DFT results

| Crystal | System | Functional | Remark | Vertical CTL from q = 0 to q = -1 with respect to the InP VBM [eV] | Energy gained by relaxing the defect in charge state -1 from the geometry of charge state 0 [eV] | Vertical CTL from q = -1 to q = 0 with respect to the InP VBM [eV] | Energy gained by relaxing the defect in charge state 0 from the geometry of charge state -1 [eV] | Mass-weighted atomic displacement on charge capture or emission, ΔQ (0/-1) [amu^½ Å] |
|---|---|---|---|---|---|---|---|---|
| interstitial H close to the interface of Al2O3 on the In-terminated (001) surface of InP | 6.1 Å into the InP from interface 2, the lower cation-terminated (001) face of InP against Al2O3, bonded to 1 P at charge +1, bonded to 1 In at charge -1 | HSE06 hybrid DFT | one site in one model; a metastable level; its depth differs with its charge; this method missed its lab check; includes rebonding | 1.73 | 0.65 | 0.02 | 1.05 | 7.9 |